{"formula": "MoAl₅", "sg": "P6₃22", "xc": "PBE", "average DOS within approximately ±0.4 eV of the Fermi level [states/eV per atom]": 0.198, "Voigt–Reuss–Hill shear modulus [GPa]": 95.84, "Young's modulus (Voigt–Reuss–Hill average) [GPa]": 227.2, "elastic stiffness constant C11 [GPa]": 234.0, "elastic stiffness constant C12 [GPa]": 58.51, "elastic stiffness constant C13 [GPa]": 57.38}
{"formula": "Ba₃Mg₂Hf₃Sb₁₀", "sg": "Amm2", "xc": "MS2", "average DOS within approximately ±0.4 eV of the Fermi level [states/eV per atom]": 0.540}
{"formula": "Pb₃C₂Ge", "sg": "Pm", "xc": "PBEsol", "average DOS within approximately ±0.4 eV of the Fermi level [states/eV per atom]": 0.215}
{"formula": "Ag2ZnIn2S5", "sg": "P3m1", "xc": "PBE+D3(BJ)", "average DOS within approximately ±0.4 eV of the Fermi level [states/eV per atom]": 0.307}
{"formula": "YB₁₂ (yttrium dodecaboride)", "sg": "Fm-3m", "case": "fixed ZrB₁₂ cell", "xc": "RPBE", "remark": "doubtful", "average DOS within approximately ±0.4 eV of the Fermi level [states/eV per atom]": 0.074}
{"formula": "Ti₃Nb₃Al₂C₄", "sg": "P-3m1", "case": "under biaxial strain of +2% in the (0001) plane, other dimensions fixed", "xc": "PBEsol", "average DOS within approximately ±0.4 eV of the Fermi level [states/eV per atom]": 0.330, "energy relative to the unstrained structure [meV/atom]": 14.51, "average in-plane stress (tensile positive) [GPa]": 8.866}
{"formula": "MnFe₂Pt₄Ni₅", "sg": "Pmm2", "case": "-3% axial strain in the [100] direction", "xc": "PBEsol", "average DOS within approximately ±0.4 eV of the Fermi level [states/eV per atom]": 0.874, "electron spin polarization in an energy window around E_F [%]": -30.45, "max. atomic spin moment m_s [μ_B]": 3.421, "energy relative to the unstrained structure [meV/atom]": 6.332, "applied uniaxial stress (σ > 0 for tension) [GPa]": -5.169}
{"formula": "MnPdPtNi₉", "sg": "P4mm", "xc": "PBE", "average DOS within approximately ±0.4 eV of the Fermi level [states/eV per atom]": 1.316, "electron spin polarization in an energy window around E_F [%]": -37.17, "max. atomic spin moment m_s [μ_B]": 3.058}
{"formula": "Ag₂CuSn", "sg": "Pm", "case": "+1.6% axial strain in the [010] direction", "xc": "MS2", "average DOS within approximately ±0.4 eV of the Fermi level [states/eV per atom]": 0.258}
{"formula": "HfNb₅C₃Ge₃", "sg": "P3m1", "xc": "PBEsol", "average DOS within approximately ±0.4 eV of the Fermi level [states/eV per atom]": 0.719}
{"formula": "PbSiCSn", "sg": "P3m1", "xc": "r2SCAN", "average DOS within approximately ±0.4 eV of the Fermi level [states/eV per atom]": 0.333}
{"formula": "ordered Sn₁.₅Ge₁.₅As₄", "sg": "R-3m", "case": "under 1 GPa pressure", "xc": "PBE", "average DOS within approximately ±0.4 eV of the Fermi level [states/eV per atom]": 0.574}